Simulation summary

formula; system; method; remark; atomic spin population (Voronoi partitioning) [electrons]
ZB gallium monoarsenide; N(As)–S(As) complex, charge 0, spin 1/2, about Cs symmetry, nucleus: Ga with 1 N at 2.08 Å, 2 As at 2.55 Å and 1 S at 2.72 Å, with the most spin; PBEsol on HSE06 geometries; "this charge is never the stable one; probably depends on the cell's size"; 0.156